compound	space group	theory	D(E) averaged from about 0.2 eV below to about 0.2 eV above E_F [states/eV per atom]
V2Pd3	I4/mmm	LDA (VWN)	1.021
tetragonal ordered Ba0.5Sr1.5Zn	P4mm	r²SCAN	0.826